Computed values

According to r2SCAN+U, Fr2MnF5 (P4/mmm, No. 123) has a mean spins with what they induce (Mn) of 4 μB.